We ran r²SCAN+rVV10 on Si3CCl7 (C2/c) and found that its energy above hull is 67 meV/atom, its cohesive energy is 4.04 eV/atom and its density is 2.12 g/cm³.
We ran r²SCAN + SOC on Ir2FeCr (Pmmm, No. 47) and found that its magnetic anisotropy constant is 10.5 MJ/m³ and its magnetic anisotropy energy is 1.8 meV per magnetic atom.
When LuSBr (Pmmn, No. 59) is calculated with r²SCAN + SOC, the r2SCAN gap with the coupling is 3.07 eV.
When RhPtLiO4 (Imma, No. 74) is calculated with HSE06, the calculated least direct gap is 2.82 eV, the calculated band gap with spin-orbit coupling is 2.90 eV and the calculated least direct gap with spin-orbit coupling is 2.90 eV.
When Au5Ag5Cu2 (C2/m, No. 12) is calculated with r2SCAN, the interband ε2 (0.5 eV) is 101, the interband ε2 (0.75 eV) is 29, the interband ε2 (1 eV) is 12, the interband ε2 (1.25 eV) is 5.8, the interband ε2 (1.5 eV) is 3.3 and the interband ε2 (2 eV) is 2.3.
We ran r2SCAN on CrFe2Pd8 (C2/m) and found that its magnetisation is 0.34 T and its spin polarisation at Fermi level is -58 %.
We ran r²SCAN+U on CrS2IO8 (C2/m, No. 12) and found that its formation energy is -1.46 eV per atom.
We ran r²SCAN+rVV10 on VSrRbSe4 (P21/m, No. 11) and found that its mean electron effective mass is 1.80 electron masses.
When Ag2SbTeSe4 (C2/c) is calculated with r2SCAN, the states at Fermi level with spin-orbit coupling is 0.36 per eV per atom.
When Bi3Se5O14F (P21, No. 4) is calculated with r²SCAN + SOC, the valence spin splitting is 4 meV, the conduction spin splitting is 65 meV and the conduction spin splitting coefficient α is 0.45 eV Å.
We ran r2SCAN on RhMgLa (Pnma, No. 62) and found that its quadrupole coupling size (Mg) is 1.87 MHz, its highest NQR line (Mg) is 0.535 MHz, its field gradient Vzz (Rh) is -8.88 ×10²¹ V/m² and its field gradient's asymmetry (Rh) is 0.19.
When Hf3RhCu2Al3 (P-62m) is calculated with r2SCAN, the permittivity at 633 nm (ε1) is 0.73 and the permittivity at 633 nm (ε2) is 19.